First-principles data

Task: estimate the r²SCAN+rVV10 result for NaTlS (space group R-3m).
Answer: bulk modulus 23 GPa

Q: What does GGA-PBE give for LiRh (space group P-6m2)?
A: The bulk modulus is 110 GPa.

Task: estimate the r²SCAN+rVV10 result for Cs2MgTi5O12 (space group C2).
Answer: bulk modulus 81 GPa

Task: estimate the r²SCAN result for W2CoNiSi2 (space group C2/m).
Answer: bulk modulus 287 GPa